Simulation summary

- PbZnTe2 (R3m), sheet, 2 layers: r2SCAN+D3(BJ) (remark: doubtful) E_vac − E_VBM 5.54 eV
- Al2O3 (Cmc21, #36), (100) slab, film 19.4 angstroms in thickness: SCAN+rVV10 E_vac − E_VBM 8.97 eV
- Ga3Al2P3Sb2 (R3m), (11-20) surface, 4.0 Å film: DFT (r2SCAN) E_vac − E_VBM 5.63 eV
- W3MoS7Se (Pm, #6), nanosheet, 1-layer: r2SCAN+rVV10 (remark: doubtful) E_vac − E_VBM 5.81 eV
- MgAcReO6 (P312, #149), (11-20) slab, film 7.9 angstroms in thickness: TASK E_vac − E_VBM 6.40 eV
- SrMg3SnN4 (Cm, #8), (010) slab, film 3.4 angstroms in thickness: WC E_vac − E_VBM 3.24 eV
- YTaIr2Sb2 (Pmn21, #31), (110) slab, film 12.0 angstroms in thickness: SCAN+rVV10 E_vac − E_VBM 3.94 eV
- CdZnO2 (Cmc21, #36), (010) slab, film 12.6 angstroms in thickness: BEEF-vdW E_vac − E_VBM 5.57 eV
- Hf3TiS4Se4 (Cm, #8), nanosheet, thickness of 2 layers: rev-vdW-DF2 E_vac − E_VBM 5.81 eV
- In3Ga2As4Sb (R3m, #160), (11-20) slab, film 6.4 angstroms in thickness: MS0 E_vac − E_VBM 5.04 eV
- MgCrF6 (P312, #149), (11-20) slab, film 12.0 angstroms in thickness: DFT (r2SCAN) E_vac − E_VBM 8.77 eV
- GaAlS3 (Pnma), (010) surface, 7.1 Å film: vdW-DF2 E_vac − E_VBM 6.95 eV
- Sr2ZnPAs, (100) film, about 14 Å thick (on the ordered crystal's own axes): DFT-PBEsol E_vac − E_VBM 3.09 eV
- NaBeSb (P63/mmc, #194), (11-20) slab, film 8.3 angstroms in thickness: DFT-PBEsol E_vac − E_VBM 4.63 eV
- Cs2CaCl2I2 (I4/mmm, #139), (100) slab, film 5.4 angstroms in thickness: DFT (r2SCAN) E_vac − E_VBM 5.88 eV
- MgZrO3 (R-3), (11-20) surface, 5.3 Å film: OFR2 E_vac − E_VBM 6.63 eV